When monoclinic TaTiP$_{2}$ (space group Pc, No. 7) is calculated with SOGGA (remark: doubtful: it includes the strain energy of another functional's geometry), the mixing enthalpy with respect to I41md TiP and I41md TaP is -0.264 meV/atom.